Computed values

Within RPBE//rev-vdW-DF2, the dissociation of adsorbed N2H4 into adsorbed NH2NH and H on Mo(110) with 2.3 preadsorbed Cp ligands per nm² (1.75 nm² surface supercell) (remark: the barrier may be too high, as the path starts above the reactants' lowest state; the clean surface's cell may differ in width) is found to have an energy of the transition state less that on the clean surface, both relative to the gas of 0.79 eV.